Within rev-vdW-DF2//r2SCAN+rVV10, the reaction O-H* + O-Mg(EtCp)* → (O)2Mg* + EtCpH (later ligand exchange; following O-H* + Mg(EtCp)2 → O-Mg(EtCp)* + EtCpH; the grafted Mg is bonded to one O and two OH of the surface) on hydroxylated MgO(111), with 13.1 bridging OH per nm² (0.91 nm² supercell) (remark: r2SCAN+rVV10 missed its lab check on barriers; no saddle was found) is found to have an energy barrier of 2.49 eV.

Within r²SCAN, an O atom (bonded to 1 In, 2 Ga and 1 Zn; to 2 In and 1 Zn without the defect; 2.91 Å from the defect) at interstitial H (charge -1; as a hydroxyl; nearest metals Ga at 2.4 Å, Zn at 2.5 Å, In at 2.6 Å, Zn at 2.8 Å and Zn at 2.8 Å) in amorphous In-Ga-Zn-O (In:Ga:Zn = 1:3:2) (remark: not checked against measurements; a learned potential made the glass; metals trap two of the electrons, and in HSE06 such forms are almost never as stable as charge +1; without the cell's charged background, about 0.2 eV higher per unit of positive charge; with the core hole its sign may differ) is found to have an O 1s binding energy shift in the initial-state approximation, relative to the O mean in the pristine film of -0.71 eV and an initial-state contribution to the O 1s binding energy shift, referenced to the same atom with no defect present of -0.48 eV.

the gas-phase protolysis Ta((CH3)3CN)(N(CH3)2)3 + CH3CH(CH3)OH → Ta(CH3CH(CH3)O)((CH3)3CN)(N(CH3)2)2 + HN(CH3)2 was studied in r2SCAN-D4//ωB97X-D3(BJ) (remark: the same calculation in ωB97M-V missed its lab check on transition metals' reaction enthalpies), where its H(products) − H(reactants) at 298 K equals -65.4 kJ/mol.

Within r2SCAN+rVV10, NH<sub>2</sub> adsorbed at the bare (110) facet of InAs (molecular adsorbate, areal density 0.64 nm⁻²) is found to have a q<sub>ads</sub> (Bader, net) of -0.53 e, a vacuum-level change caused by the adsorbate of -0.22 eV and an adsorbate spin magnetic moment from Hirshfeld partitioning (absolute value) of 0.00 Bohr magnetons.

An N atom (in C2H6NZr; bonded to 2 C and Zr) of the adsorbed product of the step O-H* + (O)2Zr(NMe2)2* → (O)3Zr(NMe2)* + HNMe2 (earlier: Zr(NMe2)4 binds at O-H and loses NMe2 as HNMe2, then the grafted group loses NMe2 as HNMe2 to another O-H) on hydroxylated monoclinic ZrO<sub>2</sub>(-111) surface (4.5 bridging OH/nm²) (coverage 0.75 × 10¹⁴ cm⁻²) was studied in PBEsol ΔSCF on r2SCAN+rVV10 geometries (remark: not checked against measurements; the product may have lower forms), where its N 1s core-level shift relative to N bonded to 2 C and Zr in gas-phase Zr(NMe2)4 equals -0.87 eV.

An In atom (bonded to 5 O; to 6 O without the defect; 3.05 Å from the defect) at an O vacancy holding two H (charge 0; as two H on metals; the missing O was bonded to 2 In, 1 Ga and 1 Zn; nearest metals Zn at 1.7 Å, Ga at 2.0 Å, In at 2.8 Å, In at 2.8 Å and In at 3.2 Å) in amorphous In-Ga-Zn-O (In:Ga:Zn = 3:2:1) was studied in HSE06 on r2SCAN geometries (remark: such values missed their lab check, which had only other elements; a learned potential made the glass; includes a lasting rearrangement of the glass), where its C_Q(¹¹⁵In) equals 331 MHz.

Within transition-state theory on r2SCAN+rVV10, the reaction Si-O + CH3OH → Si-OCH3 + H-O of one molecule with one Si-O bond in porous methylated silica glass (SiCOH) containing two CH3 groups per three Si (modeled by Si<sub>27</sub>C<sub>18</sub>O<sub>45</sub>H<sub>54</sub>) (local geometry of one site selected for a low transition state: Si–O 1.61 Å, Si–O–Si 148°, 4 O nearest neighbours at the attacked Si, 2 Si at the leaving O) (remark: not checked against measurements; the glass is a bond-switching model; no tunnelling or back reaction) is found to have a log10 of the attempt frequency in s⁻¹ at 900 °C, including the zero-point energy factor of 12.0.

Within HISS, interstitial H near the interface of Al2O3 on Si(001) (0.0 Å into the amorphous Al2O3 from interface 2, the lower (001) face of Si against Al2O3, bonded to 1 Si at charge +1, bonded to 1 Si at charge -1) (remark: one site in one model; a metastable level in HSE06; its rebonding leaves an atom further out short of a bond; the same calculation in HSE06 missed its lab check) is found to have an ε(+1/0) − E<sub>VBM</sub>, Si of 1.15 eV.